Task: estimate the r2SCAN meta-GGA result for hydrogen trapped by the aluminum vacancy in titanium aluminide (TiAl) (P4/mmm, no. 123) (H next to 4 Ti) (remark: run without spin, though r2SCAN would give the crystal moments).
Answer: Bader charge on H -0.63 e and Bader atomic volume of hydrogen 6.7 Å³